DFT results

Compound, Symmetry, Case, Method, Substitution energy [eV]
Zn₅Mg₃O₈, R3m, "substitutional calcium on the magnesium site (site 3 of 3), 1 in every 9 substituted", PET-OMat-S+D3(BJ) (machine-learned potential), 0.0